Ca3NTe (R-3m), Se substituting for Te, 1 in 7 / r²SCAN / energy of substitution: -0.06 eV
YSc2In3N6 (P4/mmm), substitutional Sr impurity at the Y site, 1 out of 4 / GGA-PBEsol / energy of substitution: 4.27 eV
Ba2HgSbBi (Cmc21), Se substituting for Sb, 1 in 6 / SCAN+rVV10 (remark: doubtful: it includes the strain energy of another functional's geometry) / energy of substitution: -1.81 eV
Mo4Al3 (I4/mmm), substitutional Fe impurity at the Mo site (next to 6 Al and 8 Mo), 1 out of 20 / HSE06 / energy of substitution: 2.00 eV
HfTaGaC (P-3m1), Ge substituting for Ga, 1 in 8 / optPBE-vdW (remark: doubtful: it includes the strain energy of another functional's geometry) / energy of substitution: -0.07 eV
CaSeO3 (calcium selenite) (P21/c), substitutional P impurity at the O site (site 2 of 3), 1 out of 24 / SevenNet-0 (machine-learned potential) / energy of substitution: 4.44 eV
CoAuIn3 (P3m1), substitutional Pb impurity at the In site (9-fold site), 1 out of 18 / PET-OMat-S (machine-learned potential) / energy of substitution: 0.73 eV
Ag2HgSiSe3Te (Cm), substitutional Sb impurity at the Se site (site 2 of 2), 1 out of 12 / HSE06 / energy of substitution: 1.55 eV